With r2SCAN+rVV10, we obtain for Bi2AgY (001) [P4/nmm] (outermost layer a half layer of Bi, subsurface Y) a surface energy of 0.76 J m-2.
With r2SCAN+rVV10, we obtain for rock salt CsH (111) (outermost layer a half layer of H, subsurface Cs) an energy of occupied surface states above the valence band maximum of 0.45 eV and a scalar surface stress ½ Tr f (positive if tensile) of -0.3 N/m.